{"compound": "PdSeO3", "space_group": "Pnma", "system": "T/K = 600", "method": "r2SCAN", "lattice thermal conductivity within one 100 nm grain (a) [W/(m K)]": 2.0, "lattice thermal conductivity within one 100 nm grain (b) [W/(m K)]": 4.3, "lattice thermal conductivity within one 100 nm grain (c) [W/(m K)]": 1.2}
{"compound": "BiGaRuO6", "space_group": "P42nm", "system": "at 300 K", "method": "r2SCAN", "lattice thermal conductivity within one 100 nm grain (a) [W/(m K)]": 6.2, "lattice thermal conductivity within one 100 nm grain (b) [W/(m K)]": 6.2, "lattice thermal conductivity within one 100 nm grain (c) [W/(m K)]": 6.4}